Computed values

[LDA+U] Pb2TiSnO6 (Pmm2), +5.4% shear strain between [010] and [001]: electron effective mass m* = 0.52 m0
[r²SCAN] SrPbTi2O6 (P4mm) (remark: doubtful): electron effective mass m* = 0.69 m0
[PBE+D3(BJ)+SOC] SiWO5 (I4mm), at 6 GPa (remark: doubtful): electron effective mass m* = 1.02 m0
[PBE+D3(BJ)] Zn3S2Se (P3m1): electron effective mass m* = 0.14 m0
[PBEsol] InGa4As5 (I-4m2), -3% biaxial strain in the (110) plane (remark: doubtful: the gap is so narrow that the bands may be inverted): electron effective mass m* = 0.02 m0
[PBE] titanium dioxide (Fd-3m), +2.4% biaxial strain in the (001) plane: electron effective mass m* = 0.99 m0 [lab value: unstrained TiO2 (anatase, I41/amd): electron mass 1 m_e (smallest effective mass, slightly oxygen-deficient)]
[LDA+U] AgSbTi2O6 (R3), -2.25% biaxial strain in the (0001) plane (remark: doubtful: it relaxed to a cell whose proportions differ from the given one's by over 8%): electron effective mass m* = 1.09 m0
[PBE] InGaAl2N4 (Pm), +2.4% biaxial strain in the (010) plane: electron effective mass m* = 0.18 m0